Crystal  Symmetry  Case  Theory  Calculated minimum direct band gap [eV]
monoclinic AlGaV2O8  Cm, no. 8  fixed AlGaNb2O8 cell  DFT (r2SCAN)  2.449
orthorhombic SrCaY4O8  Amm2, no. 38  -  DD-r²SCANH  5.786